Calculated properties

With ωB97M-V//r2SCAN+rVV10, we obtain for BuSH adsorbed on α-cristobalite SiO2(101) with 4.9 single silanols per nm² (coverage 0.61 per nm², intact) (remark: the same calculation in r2SCAN+rVV10 missed its lab check) an adsorption energy, negative when adsorption is favourable of -0.73 eV.